Computed values

PBEsol gives AlIn4As2Sb3 in Cm an excess enthalpy over a mechanical mixture of Cm In5As2Sb3 and Cm Al5As2Sb3 of 3.611 meV per atom.